Relaxed structures from a DFT study of these cases:
- a Ga vacancy with added 3 H near the interface of Si3N4 on the polar faces of Al0.25Ga0.75N
- a Ga vacancy near the interface of Si3N4 on the polar faces of Al0.25Ga0.75N

They can include metastable forms and reference structures, such as a clean host or a free molecule. Learned potentials proposed many of the starting structures, and made any amorphous part.

A periodic cell (Al20Ga54H24N146Si50, charge +3, net moment 3 μB), relaxed in r2SCAN:
294
Lattice="11.4786 0 0 -0.4415 11.4701 0 -0.3003 -0.2072 23.7841" pbc="T T T"
H 7.241 10.335 0.006
N 10.191 1.203 0.463
N 0.034 6.629 0.536
N 9.173 4.404 0.67
N 6.984 1.984 0.767
N 3.827 2.719 0.823
N 0.743 3.519 0.83
N 6.085 5.028 0.755
N 2.124 8.903 0.816
N 10.556 9.68 0.801
N 4.3 11.085 0.767
N 1.633 0.42 0.931
N 8.291 7.367 0.901
N 5.233 8.046 0.874
N 3.075 5.797 1.041
N 7.457 10.429 0.988
Ga 8.737 2.493 1.224
Al 0.39 1.669 1.338
Ga 10.118 7.864 1.312
Al 9.24 10.969 1.287
Ga 6.53 0.284 1.411
Ga 3.357 0.885 1.423
Ga 5.688 3.185 1.388
Ga 10.937 4.865 1.391
Ga 7.841 5.567 1.431
Al 4.837 6.289 1.442
Ga 1.716 7.107 1.385
Al 0.828 10.195 1.39
Ga 2.538 4.003 1.471
Ga 6.984 8.641 1.513
Ga 3.901 9.342 1.476
N 8.783 2.512 3.236
N 9.221 10.932 3.212
N 0.357 1.755 3.254
N 5.655 3.316 3.344
N 10.958 4.838 3.3
N 4.797 6.32 3.341
N 1.743 7.099 3.347
N 10.096 7.835 3.276
N 0.856 10.069 3.305
N 6.519 0.207 3.357
N 3.486 0.956 3.369
N 2.574 4.068 3.392
N 7.812 5.539 3.351
N 6.932 8.605 3.421
N 3.891 9.32 3.4
Ga 1.681 0.446 3.897
Ga 10.092 1.242 3.913
Ga 6.996 2.008 3.919
Ga 9.191 4.279 3.938
Ga 8.313 7.335 3.945
Ga 10.539 9.646 3.898
Ga 7.442 10.428 3.936
Ga 3.908 2.745 3.981
Ga 0.788 3.512 3.959
Al 6.081 5.043 3.96
Al 3.036 5.824 3.955
Ga -0.045 6.595 3.968
Al 5.206 8.084 3.996
Al 2.139 8.861 3.977
Ga 4.34 11.145 4.02
N 6.092 5.039 5.843
N 1.693 0.458 5.873
N 10.099 1.228 5.867
N 6.985 1.953 5.894
N 3.889 2.75 5.92
N 0.777 3.538 5.911
N 9.248 4.294 5.889
N 2.992 5.841 5.856
N -0.026 6.547 5.916
N 8.314 7.346 5.879
N 5.182 8.12 5.877
N 2.161 8.842 5.878
N 10.534 9.638 5.871
N 7.41 10.443 5.889
N 4.364 11.124 5.974
Ga 10.095 7.843 6.445
Al 6.546 0.206 6.515
Ga 3.454 0.96 6.548
Ga 0.384 1.73 6.54
Ga 8.76 2.491 6.496
Ga 5.667 3.252 6.522
Ga 2.567 4.043 6.523
Al 10.979 4.791 6.506
Ga 7.862 5.544 6.474
Ga 4.772 6.316 6.518
Al 1.716 7.094 6.489
Ga 6.969 8.637 6.481
Al 3.891 9.361 6.512
Ga 0.835 10.143 6.493
Ga 9.203 10.91 6.466
N 6.532 0.208 8.427
N 8.76 2.496 8.444
N 10.992 4.785 8.408
N 7.81 5.528 8.415
N 1.723 7.098 8.383
N 10.045 7.77 8.384
N 6.934 8.615 8.434
N 3.918 9.326 8.408
N 9.056 11.051 8.393
N 3.433 1.006 8.517
N 0.425 1.7 8.521
N 5.632 3.276 8.485
N 2.612 4.005 8.486
N 4.821 6.31 8.478
N 0.935 10.224 8.478
H 10.197 8.714 8.734
H 0.004 9.995 8.825
Ga 9.198 4.309 9.019
Al 6.097 5.02 9.045
Ga -0.023 6.576 9.022
Ga 8.253 7.317 9.004
Al 5.213 8.085 9.027
Ga 10.111 1.259 9.123
Ga 6.983 1.992 9.082
Al 3.906 2.756 9.094
Ga 0.843 3.518 9.124
Ga 3.021 5.809 9.092
Ga 2.174 8.841 9.128
Ga 7.391 10.382 9.103
Ga 4.306 11.13 9.062
Al 1.741 0.493 9.174
N 9.196 4.322 10.943
N 6.13 5.007 10.944
N -0.018 6.663 10.941
N 8.351 7.393 10.909
N 5.216 8.088 10.916
N 3.911 2.77 11.004
N 4.27 11.049 11.006
N 1.697 0.465 11.088
N 10.077 1.309 11.055
N 7.044 1.982 11.057
N 0.823 3.503 11.131
N 2.961 5.844 11.056
N 2.177 8.821 11.092
N 7.447 10.414 11.055
Ga 10.965 4.87 11.525
Ga 6.468 0.172 11.59
Al 8.785 2.592 11.577
Ga 5.682 3.233 11.619
Ga 7.863 5.62 11.584
Ga 4.789 6.276 11.556
Ga 10.089 7.869 11.607
Ga 6.988 8.6 11.575
Al 3.94 9.268 11.615
Ga 3.492 0.973 11.71
Al 0.359 1.713 11.665
Al 1.667 7.085 11.688
Ga 2.612 4.048 11.753
Ga 9.092 11.1 11.831
N 10.561 9.808 11.896
Ga 1.028 10.171 11.944
H 10.479 9.57 12.899
H 0.244 1.535 13.242
H 3.692 1.124 13.286
N 6.115 0.024 13.424
N 8.932 2.94 13.386
N 10.79 5.18 13.449
N 8.046 5.745 13.502
N 4.987 6.11 13.464
N 9.976 7.738 13.513
N 6.981 8.264 13.452
N 1.401 7.137 13.566
N 4.066 8.686 13.562
N 5.592 3.143 13.747
N 2.993 4.24 13.702
N 9.023 0.019 13.829
H 6.575 3.385 13.934
H -0.034 4.497 13.859
Si 9.138 4.555 13.94
N 1.627 9.832 13.853
Si 8.378 7.382 14.031
H 4.261 9.621 13.961
Si -0.212 6.804 14.141
Si 5.487 7.626 14.056
Si 4.624 4.655 14.248
H 0.46 2.666 14.314
Si 2.4 8.333 14.343
H 9.33 10.999 14.375
Si 5.647 1.35 14.456
Si 6.966 11.19 14.503
Si 8.842 1.734 14.585
N 0.546 3.413 15.019
Si 0.923 10.607 15.13
N 7.269 1.392 15.173
Si 2.135 3.954 15.18
N 1.538 0.817 15.37
N 10.688 10.65 15.524
N 9.196 4.322 15.61
N 3.332 2.801 15.742
N 8.461 7.849 15.725
N 4.666 0.508 15.761
N 10.106 1.847 15.774
N 5.691 7.656 15.762
N 6.585 10.178 15.792
N -0.38 6.786 15.884
N 4.745 4.849 15.967
N 2.816 8.04 16.026
Si -0.097 0.811 16.136
Si 3.036 1.185 16.123
Si 10.608 3.47 16.052
H 9.013 5.111 16.216
N 1.959 5.293 16.27
Si 7.038 8.589 16.308
Si 9.805 7.584 16.762
Si 4.382 7.947 16.763
N 1.293 10.032 16.763
Si 5.277 10.881 16.787
H 6.45 2.081 16.938
Si 4.583 3.375 16.872
Si 0.493 5.768 17.035
Si 3.46 5.425 17.071
Si -0.363 10.199 17.155
N 4.244 9.599 17.38
N 11.083 4.22 17.485
Si 2.513 9.174 17.469
N 5.715 2.373 17.59
H 6.821 6.043 17.697
N 2.604 1.377 17.771
N 10.302 8.919 17.796
N -0.132 0.322 17.858
N 6.862 0.13 18.032
N 3.5 4.013 18.048
N 9.408 6.435 17.957
N 4.077 6.718 17.969
N 7.083 8.771 18.016
H 1.948 0.68 18.106
H 8.754 2.149 18.503
N 0.61 6.757 18.463
Si 7.934 5.995 18.659
Si 7.379 10.365 18.74
Si 2.672 2.741 18.801
Si 10.071 3.89 18.928
Si 5.932 1.275 19.026
N 9.652 2.211 18.978
N 8.366 4.432 19.208
Si 10.571 6.52 19.245
N 2.119 8.854 19.196
Si 10.365 0.688 19.276
N 8.986 10.676 19.357
Si 10.116 9.302 19.502
Si 6.509 8.132 19.583
Si 4.289 6.295 19.694
N 4.988 -0.056 19.81
N 1.301 3.038 19.821
Si 1.615 7.278 19.807
N 3.817 2.313 19.975
N 5.43 4.909 20.019
N 10.943 4.985 19.954
N 2.577 5.866 20.135
N 7.503 6.866 20.11
N 4.901 7.934 20.141
N 6.403 2.482 20.24
N 9.906 7.78 20.185
N 6.646 9.763 20.178
N 2.147 0.331 20.343
Si 7.119 4.046 20.296
Si 1.722 10.075 20.431
Si 1.143 4.664 20.475
N -0.02 9.894 20.453
Si 3.778 0.748 20.642
Si 4.898 3.378 20.614
Si 4.788 9.743 20.662
Si 1.129 1.598 20.902
N 10.991 0.941 20.993
H -0.382 10.703 20.974
Si 8.695 7.385 21.33
N 0.716 7.378 21.428
H 0.18 8.248 21.386
N 3.139 9.89 21.529
Si 7.266 10.103 21.775
N 8.367 0.294 22.002
N 7.351 4.326 22.035
N 0.803 4.843 22.203
N 9.551 6.033 22.218
N 8.208 8.754 22.188
H 7.56 0.844 22.322
N 4.076 0.952 22.323
N 4.497 3.665 22.269
N 5.534 10.155 22.266
Si 9.807 1.26 22.359
N 1.667 2.3 22.389
N 10.116 3.045 22.37
H 5.469 6.149 22.393
Si -0.165 6.249 22.491
Si 8.962 4.41 22.681
Si 5.773 4.755 22.781
Si 4.051 10.836 22.801
Si 3.419 2.414 22.882
Si 0.367 3.35 22.884
H 4.974 7.914 23.637
H 1.892 8.678 23.577
H 10.198 9.447 23.56
H 7.936 7.32 23.673

A periodic cell (Al20Ga54H24N146Si50, charge +3, net moment 3 μB), relaxed in r2SCAN:
294
Lattice="11.4786 0 0 -0.4415 11.4701 0 -0.3003 -0.2072 23.7841" pbc="T T T"
H 7.257 10.35 0.008
N 10.188 1.204 0.465
N 0.033 6.629 0.536
N 9.172 4.405 0.666
N 6.086 5.03 0.749
N 6.979 1.988 0.755
N 3.826 2.719 0.818
N 0.743 3.517 0.826
N 2.124 8.903 0.816
N 10.555 9.681 0.813
N 4.298 11.086 0.761
N 1.629 0.416 0.939
N 8.298 7.371 0.903
N 5.238 8.046 0.866
N 3.079 5.794 1.031
N 7.459 10.436 0.994
Ga 8.73 2.497 1.216
Al 0.387 1.669 1.335
Ga 10.123 7.863 1.32
Al 9.241 10.973 1.292
Ga 6.524 0.291 1.402
Ga 3.357 0.887 1.415
Ga 5.686 3.189 1.382
Ga 10.937 4.862 1.384
Ga 7.841 5.57 1.423
Al 4.838 6.289 1.436
Ga 1.721 7.102 1.373
Al 0.828 10.191 1.397
Ga 2.538 4.003 1.466
Ga 6.987 8.644 1.507
Ga 3.906 9.341 1.466
N 8.772 2.522 3.228
N 9.217 10.936 3.23
N 6.507 0.217 3.348
N 0.348 1.754 3.25
N 5.651 3.321 3.339
N 10.958 4.834 3.292
N 7.812 5.548 3.345
N 4.801 6.323 3.335
N 1.751 7.09 3.335
N 10.105 7.842 3.292
N 0.852 10.061 3.318
N 3.479 0.958 3.361
N 2.572 4.065 3.387
N 6.937 8.612 3.417
N 3.899 9.319 3.387
Ga 1.676 0.448 3.887
Ga 10.08 1.258 3.902
Ga 6.987 2.015 3.917
Ga 9.189 4.289 3.928
Ga 8.315 7.341 3.942
Ga 10.53 9.657 3.898
Ga 7.426 10.438 3.923
Ga 3.906 2.745 3.978
Ga 0.789 3.508 3.959
Al 6.082 5.047 3.956
Al 3.043 5.818 3.951
Ga -0.031 6.584 3.959
Al 5.213 8.084 3.993
Al 2.154 8.846 3.963
Ga 4.329 11.146 4.01
N 10.075 1.3 5.848
N 6.098 5.042 5.84
N 1.681 0.453 5.858
N 6.974 1.961 5.894
N 3.888 2.746 5.916
N 0.782 3.513 5.909
N 9.249 4.334 5.879
N 3.01 5.824 5.851
N 0.015 6.493 5.902
N 8.327 7.36 5.875
N 5.208 8.116 5.873
N 2.218 8.8 5.855
N 10.691 9.493 5.888
N 7.331 10.465 5.869
N 4.322 11.122 5.964
Al 6.461 0.229 6.526
Ga 8.729 2.58 6.512
Ga 5.656 3.264 6.53
Ga 2.567 4.035 6.528
Al 10.995 4.765 6.512
Ga 7.855 5.565 6.484
Ga 4.781 6.317 6.522
Al 1.741 7.07 6.49
Ga 10.125 7.717 6.46
Ga 6.982 8.642 6.501
Al 3.916 9.346 6.513
Ga 0.963 10.121 6.489
Ga 3.432 0.969 6.556
Ga 0.378 1.715 6.559
Ga 8.84 11.268 6.641
H 10.199 9.947 6.665
N 6.516 0.209 8.427
N 8.759 2.513 8.448
N 10.995 4.783 8.409
N 7.818 5.548 8.42
N 1.734 7.083 8.382
N 10.076 7.774 8.384
N 6.944 8.625 8.439
N 3.933 9.319 8.407
N 1.106 10.24 8.419
N 9.155 10.954 8.427
N 3.421 1.005 8.52
N 0.412 1.696 8.523
N 5.628 3.283 8.486
N 2.609 4 8.487
N 4.827 6.312 8.479
H 10.242 8.746 8.664
Ga 9.197 4.311 9.027
Al 6.107 5.025 9.05
Ga -0.014 6.574 9.034
Ga 8.278 7.343 9.01
Al 5.231 8.085 9.036
Ga 10.09 1.192 9.114
Ga 6.984 1.99 9.079
Al 3.904 2.757 9.1
Ga 0.835 3.508 9.129
Ga 3.03 5.798 9.097
Ga 2.187 8.813 9.146
Ga 7.453 10.404 9.094
Ga 4.305 11.131 9.068
Al 1.715 0.49 9.187
N 9.198 4.324 10.949
N 6.135 5.008 10.946
N -0.012 6.66 10.949
N 8.36 7.398 10.914
N 5.222 8.086 10.922
N 3.912 2.767 11.007
N 4.266 11.047 11.01
N 1.69 0.462 11.095
N 10.071 1.307 11.052
N 7.042 1.983 11.055
N 0.823 3.5 11.133
N 2.967 5.838 11.059
N 2.183 8.811 11.102
N 7.447 10.418 11.055
Ga 10.966 4.868 11.529
Ga 6.47 0.17 11.586
Al 8.786 2.589 11.573
Ga 5.685 3.232 11.618
Ga 7.869 5.625 11.585
Ga 4.794 6.275 11.559
Ga 10.098 7.878 11.611
Ga 6.996 8.607 11.574
Al 3.944 9.267 11.622
Ga 3.488 0.969 11.713
Al 0.348 1.71 11.665
Al 1.672 7.076 11.697
Ga 2.612 4.043 11.754
Ga 9.098 11.095 11.82
N 10.563 9.806 11.92
Ga 1.024 10.165 11.941
H 10.482 9.576 12.923
H 0.237 1.54 13.245
H 3.687 1.123 13.288
N 6.114 0.023 13.423
N 8.93 2.938 13.386
N 10.791 5.175 13.453
N 8.045 5.743 13.505
N 4.989 6.108 13.466
N 9.98 7.73 13.517
N 6.984 8.262 13.453
N 1.405 7.129 13.573
N 4.069 8.684 13.567
N 5.593 3.141 13.747
N 2.994 4.241 13.704
N 9.021 0.018 13.83
H 6.576 3.382 13.932
H -0.033 4.49 13.861
Si 9.137 4.551 13.941
N 1.631 9.826 13.854
Si 8.382 7.379 14.031
H 4.264 9.618 13.966
Si -0.21 6.798 14.144
Si 5.492 7.625 14.057
H 0.461 2.663 14.315
Si 4.628 4.653 14.25
Si 2.403 8.329 14.346
H 9.328 10.996 14.373
Si 5.648 1.348 14.455
Si 6.966 11.188 14.501
Si 8.843 1.73 14.583
N 0.548 3.408 15.023
Si 0.926 10.604 15.13
N 7.268 1.39 15.174
Si 2.136 3.951 15.182
N 1.54 0.813 15.368
N 10.691 10.646 15.524
N 9.197 4.319 15.611
N 3.336 2.798 15.738
N 8.464 7.847 15.726
N 4.666 0.505 15.761
N 10.106 1.844 15.774
N 5.694 7.653 15.764
N 6.586 10.175 15.791
N -0.378 6.783 15.888
N 4.747 4.848 15.969
N 2.818 8.036 16.03
Si -0.095 0.808 16.132
Si 3.037 1.183 16.121
Si 10.609 3.466 16.052
H 9.016 5.11 16.216
N 1.96 5.29 16.273
Si 7.04 8.588 16.307
Si 9.807 7.582 16.762
Si 4.386 7.944 16.765
N 1.295 10.03 16.764
Si 5.278 10.879 16.785
H 6.45 2.077 16.936
Si 4.583 3.372 16.871
Si 0.495 5.764 17.036
Si 3.463 5.423 17.072
Si -0.36 10.197 17.155
N 4.247 9.596 17.382
N 11.084 4.217 17.486
Si 2.516 9.172 17.469
N 5.716 2.37 17.59
H 6.822 6.042 17.698
N 2.603 1.376 17.769
N 10.305 8.917 17.797
N -0.132 0.32 17.857
N 6.864 0.127 18.032
N 3.502 4.012 18.049
N 9.409 6.434 17.958
N 4.079 6.716 17.97
N 7.085 8.77 18.015
H 1.946 0.679 18.102
H 8.759 2.146 18.492
N 0.612 6.753 18.465
Si 7.936 5.994 18.658
Si 7.38 10.363 18.739
Si 2.673 2.739 18.798
Si 10.071 3.888 18.927
Si 5.932 1.273 19.023
N 9.651 2.208 18.979
N 8.367 4.43 19.207
Si 10.571 6.519 19.246
N 2.121 8.851 19.197
Si 10.366 0.686 19.272
N 8.987 10.674 19.358
Si 10.118 9.301 19.501
Si 6.51 8.13 19.581
Si 4.29 6.293 19.694
N 4.989 -0.06 19.81
N 1.304 3.036 19.821
Si 1.617 7.276 19.807
N 3.819 2.31 19.971
N 5.432 4.907 20.02
N 10.944 4.983 19.955
N 2.578 5.864 20.137
N 7.503 6.865 20.11
N 4.902 7.932 20.141
N 6.404 2.48 20.239
N 9.907 7.779 20.187
N 6.648 9.76 20.177
N 2.147 0.329 20.342
Si 7.119 4.044 20.293
Si 1.723 10.073 20.43
Si 1.145 4.663 20.473
N -0.019 9.892 20.455
Si 3.778 0.746 20.639
Si 4.899 3.375 20.61
Si 4.789 9.741 20.66
Si 1.129 1.596 20.898
N 10.991 0.939 20.991
H -0.381 10.702 20.974
Si 8.695 7.384 21.328
N 0.717 7.378 21.429
H 0.181 8.247 21.386
N 3.139 9.888 21.529
Si 7.266 10.1 21.774
N 8.368 0.291 22.003
N 7.351 4.325 22.032
N 0.803 4.841 22.202
N 9.551 6.032 22.218
N 8.208 8.752 22.191
H 7.56 0.843 22.317
N 4.075 0.951 22.319
N 4.496 3.665 22.266
N 5.535 10.153 22.266
Si 9.807 1.258 22.355
N 1.666 2.297 22.388
N 10.115 3.043 22.369
H 5.469 6.15 22.388
Si -0.166 6.249 22.488
Si 8.961 4.409 22.677
Si 5.774 4.755 22.774
Si 4.051 10.836 22.796
Si 3.419 2.414 22.877
Si 0.366 3.348 22.88
H 4.981 7.912 23.63
H 1.886 8.685 23.577
H 10.194 9.449 23.571
H 7.951 7.33 23.675

A periodic cell (Al20Ga54H24N146Si50, charge +3, net moment 3 μB), relaxed in r2SCAN:
294
Lattice="11.4786 0 0 -0.4415 11.4701 0 -0.3003 -0.2072 23.7841" pbc="T T T"
H 7.242 10.343 0.013
N 10.193 1.199 0.462
N 0.038 6.623 0.541
N 9.171 4.403 0.671
N 6.98 1.981 0.766
N 3.827 2.713 0.827
N 0.746 3.516 0.829
N 6.081 5.025 0.758
N 2.121 8.891 0.829
N 10.554 9.672 0.831
N 4.296 11.082 0.769
N 1.634 0.409 0.95
N 3.097 5.798 0.938
N 8.296 7.362 0.91
N 5.232 8.038 0.879
N 7.456 10.428 0.997
Ga 8.731 2.495 1.211
Al 0.399 1.675 1.326
Ga 10.13 7.832 1.294
Al 9.233 10.975 1.274
Ga 6.521 0.284 1.406
Ga 3.362 0.895 1.418
Ga 5.68 3.188 1.38
Ga 2.574 4.09 1.438
Ga 10.945 4.857 1.383
Ga 7.823 5.558 1.421
Al 4.759 6.267 1.429
Ga 1.791 7.039 1.35
Al 0.844 10.18 1.38
Ga 6.97 8.63 1.498
Ga 3.902 9.328 1.468
N 0.349 1.745 3.243
N 8.775 2.502 3.226
N 9.212 10.925 3.235
N 5.654 3.31 3.343
N 10.955 4.826 3.3
N 7.811 5.528 3.342
N 10.089 7.819 3.303
N 0.844 10.063 3.336
N 6.51 0.203 3.354
N 3.486 0.946 3.368
N 2.574 4.043 3.388
N 4.82 6.321 3.355
N 1.732 7.097 3.357
N 6.927 8.604 3.411
N 3.89 9.313 3.398
Ga 10.527 9.629 3.735
Ga 1.683 0.459 3.877
Ga 10.091 1.257 3.902
Ga 6.985 2.005 3.911
Ga 0.81 3.5 3.93
Ga 9.182 4.272 3.916
Al 3.046 5.811 3.894
Ga 8.283 7.321 3.924
Ga 7.412 10.416 3.928
Ga 3.901 2.744 3.968
Al 6.074 5.042 3.953
Ga -0.02 6.574 3.957
Al 5.204 8.066 3.991
Al 2.148 8.832 3.963
Ga 4.331 11.134 4.015
N 6.091 5.024 5.844
N 3.006 5.821 5.83
N 1.704 0.465 5.852
N 10.095 1.25 5.852
N 6.979 1.941 5.892
N 3.897 2.739 5.917
N 0.791 3.5 5.89
N 9.23 4.286 5.872
N -0.011 6.497 5.927
N 8.276 7.33 5.85
N 5.189 8.112 5.879
N 2.187 8.822 5.863
N 7.383 10.437 5.878
N 4.354 11.113 5.976
N 10.537 9.643 6.178
Al 10.973 4.711 6.446
Al 1.753 7.075 6.445
Al 6.524 0.203 6.517
Ga 3.461 0.965 6.548
Ga 0.388 1.711 6.537
Ga 8.74 2.498 6.492
Ga 5.664 3.246 6.521
Ga 2.575 4.034 6.5
Ga 7.843 5.532 6.48
Ga 4.773 6.303 6.506
Ga 10.035 7.705 6.456
Ga 6.962 8.63 6.492
Al 3.909 9.348 6.513
Ga 0.949 10.161 6.488
Ga 9.113 10.997 6.467
H 10.49 9.532 7.219
N 6.519 0.202 8.43
N 8.75 2.492 8.441
N 10.987 4.682 8.363
N 7.806 5.54 8.419
N 1.727 7.063 8.368
N 10.066 7.763 8.357
N 6.945 8.609 8.441
N 3.93 9.305 8.413
N 1.114 10.239 8.428
N 9.015 11.087 8.389
N 3.429 1 8.521
N 0.423 1.675 8.517
N 5.632 3.274 8.487
N 2.617 3.995 8.476
N 4.816 6.302 8.479
Ga -0.084 6.507 8.607
Ga 9.171 4.304 8.999
Al 6.102 5.022 9.043
Ga 8.336 7.358 9
Al 5.231 8.069 9.032
Ga 10.107 1.259 9.125
Ga 6.975 1.984 9.08
Al 3.911 2.753 9.095
Ga 0.866 3.482 9.113
Ga 3.027 5.788 9.099
Ga 2.181 8.809 9.137
Ga 7.388 10.376 9.108
Ga 4.3 11.121 9.065
Al 1.73 0.482 9.194
H 0.247 7.357 10.26
N 9.207 4.346 10.924
N 6.139 5.011 10.944
N 8.354 7.415 10.918
N 5.219 8.091 10.923
N 3.916 2.773 11.004
N 4.27 11.053 11.011
N 1.695 0.473 11.101
N 10.079 1.328 11.054
N 7.048 1.991 11.057
N 0.831 3.52 11.116
N 2.97 5.844 11.067
N 0.008 6.775 11.063
N 2.182 8.811 11.11
N 7.447 10.424 11.063
Ga 10.971 4.872 11.479
Ga 6.469 0.182 11.596
Al 8.788 2.609 11.568
Ga 5.687 3.239 11.624
Ga 7.867 5.644 11.576
Ga 4.807 6.278 11.564
Ga 6.984 8.611 11.584
Al 3.949 9.277 11.623
Ga 3.495 0.979 11.717
Al 0.358 1.725 11.669
Ga 10.028 7.964 11.671
Ga 2.625 4.047 11.773
Al 1.757 7.091 11.797
Ga 9.085 11.127 11.838
N 10.56 9.852 11.956
Ga 1.033 10.18 11.957
H 10.493 9.651 12.966
H 0.248 1.559 13.245
H 3.687 1.132 13.291
N 6.116 0.038 13.43
N 8.945 2.958 13.374
N 10.81 5.214 13.401
N 8.054 5.76 13.492
N 4.992 6.122 13.468
N 6.981 8.275 13.463
N 1.422 7.151 13.626
N 9.973 7.762 13.554
N 4.07 8.701 13.575
N 5.591 3.154 13.749
N 2.993 4.242 13.7
N 9.022 0.04 13.831
H -0.014 4.528 13.812
H 6.571 3.401 13.944
Si 9.153 4.575 13.919
N 1.636 9.85 13.865
H 4.274 9.637 13.965
Si 8.373 7.391 14.05
Si 5.488 7.636 14.066
Si 4.612 4.665 14.245
Si -0.207 6.826 14.157
H 0.462 2.689 14.3
Si 2.412 8.361 14.381
H 9.331 11.021 14.376
Si 5.65 1.365 14.462
Si 6.968 11.206 14.511
Si 8.846 1.755 14.58
N 0.545 3.442 14.998
Si 0.924 10.626 15.139
N 7.274 1.413 15.173
Si 2.138 3.97 15.171
N 1.537 0.835 15.375
N 10.688 10.664 15.525
N 9.215 4.348 15.586
N 8.451 7.849 15.741
N 4.668 0.523 15.765
N 10.111 1.865 15.767
N 3.324 2.815 15.77
N 5.686 7.671 15.771
N 6.588 10.192 15.798
N -0.385 6.788 15.892
Si 10.617 3.487 16.039
N 4.742 4.859 15.966
Si -0.1 0.824 16.141
Si 3.037 1.194 16.13
N 2.817 8.056 16.053
H 9.02 5.129 16.199
N 1.959 5.303 16.274
Si 7.034 8.601 16.318
Si 9.8 7.589 16.772
Si 4.385 7.961 16.785
N 1.291 10.046 16.769
Si 5.28 10.895 16.797
H 6.461 2.095 16.949
Si 4.592 3.388 16.879
Si 0.494 5.773 17.042
Si 3.459 5.437 17.074
Si -0.367 10.209 17.157
N 4.245 9.616 17.392
N 11.083 4.224 17.48
Si 2.512 9.191 17.484
N 5.721 2.384 17.596
H 6.816 6.054 17.7
N 2.602 1.376 17.778
N 10.298 8.928 17.796
N -0.138 0.332 17.858
N 6.861 0.14 18.04
N 9.403 6.439 17.962
N 4.082 6.723 17.977
N 7.077 8.781 18.022
H 1.936 0.686 18.107
N 3.501 4.019 18.051
H 8.741 2.151 18.514
N 0.604 6.765 18.465
Si 7.928 5.999 18.662
Si 7.375 10.373 18.749
Si 2.674 2.742 18.806
Si 10.062 3.895 18.921
Si 5.923 1.283 19.035
N 9.645 2.215 18.974
N 8.358 4.434 19.203
N 2.116 8.858 19.202
Si 10.36 0.696 19.278
Si 10.567 6.521 19.251
N 8.983 10.683 19.358
Si 10.112 9.308 19.506
Si 6.506 8.136 19.59
Si 4.284 6.296 19.704
N 4.987 -0.059 19.815
N 1.306 3.038 19.823
Si 1.61 7.28 19.811
N 10.934 4.983 19.945
N 3.834 2.306 19.961
N 5.425 4.908 20.013
N 2.571 5.867 20.13
N 7.5 6.87 20.114
N 4.898 7.937 20.147
N 6.408 2.483 20.245
N 9.898 7.785 20.185
N 6.646 9.765 20.185
N 2.144 0.333 20.341
Si 7.119 4.049 20.302
Si 1.719 10.077 20.438
Si 1.131 4.663 20.477
N -0.024 9.897 20.458
Si 3.776 0.746 20.646
Si 4.902 3.375 20.62
Si 4.786 9.745 20.669
Si 1.126 1.6 20.905
N 10.988 0.943 20.99
H -0.387 10.709 20.975
Si 8.694 7.385 21.337
N 0.707 7.376 21.424
H 0.17 8.243 21.384
N 3.135 9.893 21.533
Si 7.263 10.105 21.782
N 8.364 0.295 22.004
N 7.344 4.333 22.036
N 0.781 4.834 22.189
N 9.547 6.037 22.221
N 8.21 8.758 22.196
H 7.555 0.849 22.313
N 4.069 0.953 22.324
N 4.498 3.658 22.266
N 5.531 10.158 22.271
Si 9.802 1.265 22.356
N 1.663 2.296 22.391
N 10.105 3.042 22.369
H 5.464 6.151 22.388
Si -0.163 6.243 22.498
Si 8.956 4.41 22.681
Si 5.757 4.76 22.791
Si 4.047 10.84 22.806
Si 3.417 2.42 22.891
Si 0.366 3.352 22.889
H 4.952 7.883 23.641
H 1.894 8.667 23.591
H 10.196 9.44 23.588
H 7.944 7.312 23.682
